DFT results

Calculations on C13H9ClFNO (Cc) with r2SCAN+rVV10 yield a hole mass (along b) of 4.7 m_e and a hole mass (along c) of 42 m_e.
With r2SCAN+rVV10, we obtain for MgHgSe2 (Pmn21) a hole mass (along a) of 0.22 m_e, a hole mass (along c) of 1.2 m_e and a hole mass (along b) of 15 m_e.
Calculations on RbAgMg2F6 (P4/mmm) with r²SCAN yield a hole mass (in the ab plane) of 2.8 m_e.
Calculations on K4As3 (Cmcm) with r2SCAN+rVV10 yield a hole mass (along c) of 1.2 m_e, a hole mass (along a) of 1.2 m_e and a hole mass (along b) of 4.3 m_e.
Calculations on LaAuOSe (P21) with r2SCAN+rVV10 yield a hole mass (along b) of 0.77 m_e, a hole mass (along a) of 0.85 m_e and a hole mass (normal to the ab plane) of 45 m_e.
With r²SCAN, we obtain for Na3Li3MgCl8 (R-3m) a hole mass (in the ab plane) of 2.3 m_e and a hole mass (along c) of 10 m_e.
With r²SCAN, we obtain for CsKAuH3 (P63/mmc) a hole mass (in the ab plane) of 3.8 m_e and a hole mass (along c) of 1.8 m_e.
Calculations on C13H22N2O2 (P-1) with r2SCAN+rVV10 yield a hole mass (along a) of 2.7 m_e.
With r2SCAN+rVV10, we obtain for C11H16Cl2CuN4 (P-1) a hole mass (at 16° from [01−1]) of 12 m_e and a hole mass (at 12° from the normal to the bc plane) of 48 m_e.
With r2SCAN+rVV10, we obtain for cadmium sulphide (R3m) a hole mass (in the ab plane) of 1.0 m_e and a hole mass (along c) of 1.3 m_e. In experiments on CdS (phase not stated), the hole mass is 0.7 m_e (in the basal plane, 4.2 K). In experiments on CdS (wurtzite, P63mc), the hole mass is 0.81 m_e (along c, B valence band).
With r²SCAN, we obtain for FrGeF5 (Imma) a hole mass (along b) of 8.6 m_e and a hole mass (along c) of 9.0 m_e.
Calculations on C7H10FN3O3S (P-1) with r2SCAN+rVV10 yield a hole mass (at 17° from the normal to the ac plane) of 1.3 m_e and a hole mass (at 8° from a) of 2.6 m_e.
With r²SCAN, we obtain for K2NiF4-type Rb2ZnF4 (I4/mmm) a hole mass (in the ab plane) of 1.1 m_e.
Calculations on Ca2SI2 (R-3m) with r2SCAN+rVV10 yield a hole mass (in the ab plane) of 0.81 m_e and a hole mass (along c) of 2.4 m_e.
With r2SCAN+U, we obtain for BiZnFeO5 (P21/c) a hole mass (along b) of 2.6 m_e, a hole mass (at 2° from [10−1]) of 6.7 m_e and a hole mass (at 27° from [101]) of 10 m_e.
With r2SCAN+rVV10, we obtain for CsDyTe4 (P4/nbm) a hole mass (in the ab plane) of 0.26 m_e.
Calculations on RbCu3S2 (C2/m) with r²SCAN yield a hole mass (along b) of 0.30 m_e, a hole mass (at 25° from [101]) of 5.5 m_e and a hole mass (at 6° from [10−1]) of 20 m_e.
With r2SCAN+U, we obtain for double perovskite Sr2NiTeO6 (C2/m) a hole mass (at 2° from the normal to the bc plane) of 1.3 m_e, a hole mass (along b) of 2.2 m_e and a hole mass (at 2° from c) of 2.4 m_e.
With r2SCAN+rVV10, we obtain for K3Ta2AsSe11 (Cc) a hole mass (along [10−1]) of 4.2 m_e, a hole mass (along b) of 14 m_e and a hole mass (at 22° from [101]) of 14 m_e.
With r2SCAN+U, we obtain for CuNiFeF6 (P42nm) a hole mass (in the ab plane) of 12 m_e and a hole mass (along c) of 8.2 m_e.
Calculations on MnTiO4 (I-4m2) with r2SCAN+U yield a hole mass (in the ab plane) of 2.9 m_e and a hole mass (along c) of 2.0 m_e.
Calculations on Li4NiSeO6 (C2) with r2SCAN+U yield a hole mass (along b) of 3.0 m_e, a hole mass (at 9° from [101]) of 3.2 m_e and a hole mass (at 9° from [10−1]) of 13 m_e.
Calculations on Li3PaO4 (I4/mmm) with r²SCAN yield a hole mass (in the ab plane) of 3.5 m_e and a hole mass (along c) of 0.92 m_e.
With r²SCAN, we obtain for NaZn2(SeO3)2(OH) (Pnma) a hole mass (along c) of 3.7 m_e, a hole mass (along b) of 4.4 m_e and a hole mass (along a) of 6.5 m_e.